At the harmonic transition-state theory on optB88-vdW//rev-vdW-DF2 level, RuH(PF3)4* → Ru(PF3)4* + H* on Ru(0001) (remark: the same calculation in rev-vdW-DF2 missed its lab check on barriers; a bond is so stretched that an adsorbate may be little more than its pieces) shows a log10 of the forward rate constant in s⁻¹ (200 °C) of 12.4, a log10 of the forward rate constant in s⁻¹ (300 °C) of 12.6 and a log10 of the forward rate constant in s⁻¹ (400 °C) of 12.7.
At the ωB97M-V//ωB97X-D3(BJ) level, the gas-phase reaction Ru(C2H5)Cp(CO)2 + Si(CH3)(OSiH3)3 → Ru(CH3)Cp(CO)2 + Si(OSiH3)3(CH2CH3) (second reactant: a molecular model of a methyl; surface modeled: a low-k organosilicate) shows a Eckart tunneling factor at the highest transition state (100 °C) of 1, a Eckart tunneling factor at the highest transition state (200 °C) of 1, a Eckart tunneling factor at the highest transition state (300 °C) of 1 and a Eckart tunneling factor at the highest transition state (400 °C) of 1.
According to PBE0-D3(BJ) on r²SCAN+rVV10 geometries, the reaction Ta-O + HBr → Ta-Br + H-O of one molecule with one Ta-O bond in Ta2O5 in non-crystalline form (a single typical 1.9 Å bond between the attacked Ta (bound to 6 O) and the leaving O (bound to 3 Ta, angles to the bond 125° and 140°)) (remark: a learned potential made the glass) has a calculated gap of the cell at Γ (before the molecule comes) of 5.52 eV.
According to r²SCAN molecular dynamics, the recoil ejection of F from the surface of Si(110), with one H on each top Si atom, then modified (H replaced by F: 2.4 per nm²) (kick along the outward normal to the F atom, which has 1 F-Si bond to the surface and is outermost, 1.25 nm² cell at 0 K, one trajectory after a recoil of 7.028 eV) has a greatest force pulling the F back of 3.57 eV/Å, a rise of the F at the greatest force of 0.54 Å, an angle of its flight from the normal (as the F comes clear) of 27 degrees, a kinetic energy of its lateral motion (as the F comes clear) of 0.20 eV, a kinetic energy of the slab (as the F comes clear) of 0.33 eV and a largest displacement in the slab (as the F comes clear) of 0.51 Å.
According to RPBE-D3//r²SCAN+rVV10, OH(ads) on bare monoclinic-phase WO3(001) (coverage 0.92 × 10¹⁴ cm⁻², molecular state) (remark: not checked against measurements) has an adsorption energy (negative if bound) of -0.68 eV.
At the RPBE level, diffusion of F along the Cu(111)–β-Si3N4(0001) coincidence boundary (9:1 coincidence cell, rotation angle 0°, Si3N4 strained by -0.3% and -0.3%) (remark: the same calculation in r2SCAN missed its lab check; an idealized interface) shows a migration barrier of the pair of substitutional F and a vacancy on Cu sites (along [-101]) of 2.35 eV, a migration barrier of the pair of substitutional F and a vacancy on Cu sites (along [1-21]) of 2.35 eV, a migration barrier of the interstitial F (along [-101]) of 2.16 eV and a migration barrier of the interstitial F (along [1-21]) of 2.16 eV.
At the HSE06 at r²SCAN's lattice level, an O_i-Ge_Zr pair in monoclinic ZrO2 (P21/c, monoclinic) (charge +2, at a 3-fold site of O, C1 symmetry, local vibrational mode: the 2nd highest of 2, mainly a stretch of O-O) (remark: its lab check passed, but had no case like this; may lie within the host's longitudinal optical band) shows a harmonic wavenumber of 932 cm-1.
At the r²SCAN+rVV10 level, the reaction O-WF4(OH)* + H2O → O-WF3(OH)2* + HF (co-reactant's ligand exchange; following O-H* + WF6 → O-WF5* + HF and then O-WF5* + H2O → O-WF4(OH)* + HF; the grafted W is bonded to one O of the surface) on α-cristobalite SiO2(101) with 4.9 single silanols per nm² (1.63 nm² cell) shows a zero-point correction to the activation barrier (from the adsorbed state) of -0.03 eV, a zero-point correction to the transition-state energy (relative to the separated reactants) of 0.09 eV, a zero-point correction to the adsorption energy before reaction of 0.12 eV and a zero-point correction to the reaction energy (from the separated reactants to the separated products) of -0.01 eV.
According to HISS, a Ga vacancy near the HfO2/GaAs(110) interface (site 1.1 Å inside GaAs from interface 2, where the lower (110) face of GaAs meets HfO2, with 3 As and 1 O nearest neighbours) (remark: one site in one model; one charge is only metastable; includes a wider rearrangement of the stack; the defect moves or rebonds away from this site; not converged with the cell's size; the same calculation in HSE06 missed its lab check) has a transition level above valence band of GaAs (-1/-2) of 1.78 eV.
At the rev-vdW-DF2 level, interstitial hydrogen within the layer of free-standing single-layer 1T-HfSe2 (remark: depends on the cell's size; the same atoms are lower as another defect; not checked against measurements) shows a formation energy when neutral (from H2 gas) of 1.06 eV.
According to r²SCAN+rVV10, layered hexagonal (held flat) AlN with B on 8.33% of the cation sites and Y on 8.33% of the cation sites (stress-free, one quasi-random Al40B4Y4N48 cell) (remark: not checked against measurements) has a lattice constant a of 3.305 Å and a lattice constant c of 4.295 Å.
According to LAK on r²SCAN geometries, an O atom (bonded to 4 In; 2.63 Å from the defect) at an O vacancy (charge 0; the missing O was bonded to 4 In; nearest metals In at 1.7 Å, In at 2.1 Å, In at 2.1 Å, In at 2.3 Å and Ga at 3.3 Å) in In-Ga-Zn oxide (amorphous, 3:2:1 metal atomic ratio) (remark: such values missed their lab check; a learned potential made the glass) has a quadrupole coupling C_Q of ¹⁷O of 2.26 MHz.
According to hybrid DFT (HSE06), a Si vacancy near the interface of SiO2 on 4H-SiC(1-100) (1.9 Å into the 4H-SiC from interface 1, at a site bonded to 4 C) (remark: one site in one model; one charge is only metastable; this method missed its lab check) has a vertical level above valence band of 4H-SiC (charge -3 to -4) of 4.11 eV, a relaxation energy after the vertical transition (charge -3 to -4) of 0.45 eV, a vertical level above valence band of 4H-SiC (charge -4 to -3) of 3.24 eV, a relaxation energy after the vertical transition (charge -4 to -3) of 0.42 eV and a mass-weighted displacement ΔQ between the charge states (-3/-4) of 0.9 amu^½ Å.
At the rev-vdW-DF2//r²SCAN+rVV10 level, the ligand transfer O* + COF2 → O-COF* + F*, which hands F to a top Al atom (originally bonded to 3 O) on bare (0001) face of alpha-phase Al2O3 (1.37 nm² slab cell) (remark: not checked against measurements; a barrierless path may exist; a higher saddle may lie on the way; the saddle covers only a later part of the step) shows an activation barrier (from the adsorbed state) of 0.20 eV and a transition-state energy (relative to the separated reactants) of -0.89 eV.
According to DFT (PBEsol), the band of the Hf-F stretch of F bonded to Hf and Mo (3 modes per cell) at the reacting site after the step O-H* + MoF6 → O-MoF5* + HF on OH-covered monoclinic HfO2(-111) (2.3 terminal OH nm⁻², 2.3 bridging OH nm⁻²) (1.3 nm² per periodic cell) (remark: such values missed their lab check in r2SCAN+rVV10; other bonds also changed, which the equation doesn't show; the product may have lower forms; less sure, as it couples to atoms that were held) has a harmonic wavenumber (intensity-weighted mean) of 458 cm-1.
At the r²SCAN+rVV10 level, a top Hf atom (originally bonded to 6 F) carrying 2 THF on HfF4(100) surface (1.52 nm² slab cell) shows a Bader charge of the Hf atom of 2.92 e, a total Bader charge of the ligands of 0.23 e, an outward displacement of the Hf atom of 0.18 Å, a length of the Hf atom's shortest bond to the surface of 2.06 Å and a number of the Hf atom's remaining bonds to the surface of 5.
According to ωB97X-D3(BJ), the gas-phase silylation GeH4 + SiH2Cl2 → GeH3SiHCl2 + H2 has a Ge-H distance (reacting bond in the first reactant) of 1.53 Å, a Ge-H Mayer bond order (reacting bond in the first reactant) of 0.96, a Hirshfeld charge on the Ge in the first reactant of 0.24 e, a H-Si distance (reacting bond in the second reactant) of 1.47 Å and a H-Si Mayer bond order (reacting bond in the second reactant) of 0.94.
At the DD-r²SCAN level, the point defect N_O in cubic Sc2O3 (Ia-3, cubic) (net magnetization 0 μB (q = +1), 1 μB (q = 0)) (remark: a lower electronic state was found; such values missed their lab check) shows a relaxation energy (charge +1, from the geometry of charge 0) of 2.32 eV and a relaxation energy (charge 0, from the geometry of charge +1) of 4.16 eV.
According to ωB97X-D3(BJ), the gas-phase oxidative addition Rh(hfac)(CO)2 + N2H4 → Rh(hfac)(NH2)2(CO)2 (hfac: hexafluoroacetylacetonate) has a Hirshfeld charge on the Rh in the first reactant of 0.25 e, a N-N distance (reacting bond in the second reactant) of 1.42 Å, a N-N Mayer bond order (reacting bond in the second reactant) of 1.08 and a Hirshfeld charge on the N at the reaction site in the second reactant of -0.23 e.
At the RPBE level, H diffusion along the coincidence interface of Cu(111) with N-terminated wurtzite AlN(000-1) (13:9 coincidence cell, rotation angle 13.9°, AlN strained by -2.2% and -2.2%) (remark: the same calculation in r2SCAN missed its lab check; an idealized interface; some host atoms leave their sites in the lowest form; the cell's two interfaces act on each other across the thin layer) shows a segregation energy from its most stable site in bulk Cu (negative if bound) of -1.21 eV.
At the hybrid DFT (HSE06) level, Ti on Ge's site in Ge4SeS3 (P-1) (an ordered alloy, on the 2i site with 3 S neighbours at a mean 2.44 Å, with the pure elements as reservoirs) (remark: a hybrid suits this metal reservoir poorly; not checked against measurements) shows a formation energy with Fermi level in mid gap of -1.78 eV, a most stable charge with Fermi level in mid gap of 0.00 e, a formation energy with Fermi level at valence band top (charge +1) of -2.43 eV, a formation energy with Fermi level at valence band top (charge 0) of -1.78 eV and a formation energy with Fermi level at valence band top (charge -2) of 1.18 eV.
At the r²SCAN-D4/SMD//B3LYP-D4 level, the aqueous oxidation of the Ge-Ge bond of GeH2(GeH3)-GeH3 (a cluster model of germanium) by peracetic acid (3 further explicit waters, etchant at 1 mol/L, one-step oxidation) (remark: this method missed its lab check) shows a Gibbs energy of the transition state relative to the separated reactants (2 Ge-O bonds form, Ge-Ge breaks, O-O breaks and H transfer, 25 °C) of 87.1 kJ/mol.
According to HSE06-D3(BJ)//r²SCAN+rVV10, the etch reaction SnF4(s) + 2 Hacnac(g) → SnF2(acnac)2(g) + 2 HF(g) (acnac = 4-iminopent-2-en-2-olate) of SnF4 bulk (I4/mmm) (remark: only r2SCAN+rVV10 has a lab check's verdict) has an overall reaction energy per atom removed of 0.69 eV.
According to rev-vdW-DF2//r²SCAN+rVV10, the removal of one surface atom as Rh(g) on initially bare Rh(100), after adsorbing 13.9 H per nm² (1.15 nm² cell) (remark: not checked against measurements; an upper bound; r2SCAN+rVV10's magnetism here may be an artefact) has a removal energy (at the easiest site found, with any ligands taken from the surface) of 7.53 eV.